crystal; space group; method; me* [mₑ]
H6 In1 Ir1; C2; r²SCAN+rVV10; 0.73
monazite-type calcium sulphate; P2₁/c; r2SCAN; 0.53
Ca2EuV2O8; R-3m; r2SCAN; 2.10
Ag1 Bi1 Br6 Li2; C2; r²SCAN+rVV10; 1.10
potassium disulfate; C2/c; r2SCAN; 0.59
Br4 K6 O1; R-3c; r²SCAN+rVV10; 0.41
Ag2 Al1 Cu1 O4; P2/m; r2SCAN; 1.10
Tl2S; P31m; r²SCAN+rVV10; 0.50
CaSO₄·2H₂O gypsum; -; r²SCAN+rVV10; 0.56
Ag2 Br6 Cs2 Mn1; R-3m; r²SCAN+U+rVV10; 0.29
Cs3LiF4; C2/m; r2SCAN; 0.49
CsLuS2; R-3m; r²SCAN+rVV10; 0.44
nickel stannate; R3c; r²SCAN+U; 0.30
Mg2 N3 Nb1; C2/c; r2SCAN; 0.68
Bi1 Cs1 K1 Na1; P-3m1; r²SCAN+rVV10; 0.14
S5 Sb2 Sr2; P2₁/c; r²SCAN+rVV10; 0.54